Simulation summary

We ran DFT-r2SCAN on orthorhombic SrCaSi in No. 62 and found that its density is 2.85 g/cm³, its formation energy with respect to competing phases is -21 meV atom⁻¹ and its atomisation energy per atom is 3.40 eV atom⁻¹.